Calculated properties

PET-OMat-S (machine-learned potential) run on Co3Pd4Ni3 in Cm, No. 8 finished: lowest zone-center optical phonon frequency (negative if imaginary) = 81.00 1/cm
SevenNet-0 (machine-learned potential) run on Pb2ZrNbO6 in P4/mmm, No. 123 finished: lowest zone-center optical phonon frequency (negative if imaginary) = -112.9 1/cm